TiPd2Cu [P4/mmm]
functional: LDA
formation energy: -0.42 eV per atom

FeAlO3 [C2/m]
functional: r²SCAN+U
formation energy: -2.50 eV per atom

HgNiSe₂ (mercury nickel selenide) [P3], NM calculation
functional: r²SCAN+rVV10
formation energy: -0.25 eV per atom

Bi2NiO5 [P-1]
functional: r²SCAN+U+rVV10
formation energy: -1.17 eV per atom

Pt₄Si (platinum silicide) [Cmmm]
functional: r2SCAN
formation energy: -0.47 eV per atom

Cu₂PtSi (copper platinum silicide) [Pnma]
functional: r2SCAN
formation energy: -0.19 eV per atom

Zr₃MnC (zirconium manganese carbide) [P4/nmm]
functional: r2SCAN
formation energy: -0.33 eV per atom

BiGaO₃ (bismuth gallium oxide) [Pc]
functional: r2SCAN
formation energy: -1.66 eV per atom

CuAu₂GeP₂ [P1̄]
functional: r²SCAN+rVV10
formation energy: -0.09 eV per atom

KNbSe₂ (potassium niobium selenide) [P6₃/mmc]
functional: r2SCAN
formation energy: -1.18 eV per atom

Sr₆TiRu₃VO₁₈ [R3]
functional: r2SCAN
formation energy: -2.50 eV per atom

intermetallic LaMn₂SnBi₅ [P3m1]
functional: r²SCAN+rVV10
formation energy: -0.26 eV per atom